DFT results

CuMg2AlSe4 (Pmn21), (110) surface, against: water
functional: HSE06, as a correction to r2SCAN+rVV10
E_vac − E_VBM (HSE06): 6.17 eV
E_vac − EC (HSE06): 3.34 eV

NiGaSi (Pnma)
functional: r²SCAN
rigidity modulus: 81 GPa
E-modulus: 204 GPa

GaNbSi2N4 (P-6m2)
functional: r²SCAN
D_calc: 4.95 g/cc
crystal binding energy relative to isolated atoms: 5.70 eV/atom
N(EF): 0.225 per eV per atom

rosiaite-type nickel antimonate
functional: r2SCAN+U
rigidity modulus: 72 GPa
E-modulus: 187 GPa